Simulation summary

Formula  Method  d(W–I) of the new bond in the first product [Å]  Mayer bond order of the new W-I bond in the first product  Partial atomic charge (Hirshfeld) on W in product 1 [e]  r(H–Br) for the bond formed in the second product [Å]  MBO(H–Br) for the new bond in the second product
gas-phase formation of WBr2I3 and HBr from WBr3I2 and HI by protonolysis  ωB97X-D3(BJ)  2.58  1.22  0.29  1.42  0.99